Simulation summary

| Formula | Symmetry | Theory | Remark | Result |
|---|---|---|---|---|
| As5 Ba2 V5 | I4/m | r²SCAN | - | net magnetic moment 0.00 μB/atom |
| ZrW | P321 | r²SCAN | - | formation energy -0.07 eV/atom |
| Cu1 Ge4 O12 Yb2 | P-1 | r²SCAN+U | - | volume 12.9 Å³/atom |
| C2 S1 Ti5 | P6_3/mmc | r²SCAN | - | density 4.54 g/cm³; energy above competing phases 68 meV/atom; cohesive energy 6.15 eV/atom; states at Fermi level 0.48 per eV per atom |
| Li4O3 | R-3m | r²SCAN | - | density 1.82 g/cm³; energy above competing phases 189 meV/atom; cohesive energy 3.65 eV/atom |
| Al2SnO5 | Cmcm | r²SCAN+rVV10 | - | formation energy -2.73 eV/atom |
| C2 Cu1 F12 Fe2 Ge1 O4 | C2/m | r²SCAN+rVV10 | the magnetic order is undecided | net magnetic moment 0.05 μB/atom |
| Ni2 O5 W1 | P-1 | r²SCAN+U | - | density 7.35 g/cm³; energy above competing phases 28 meV/atom |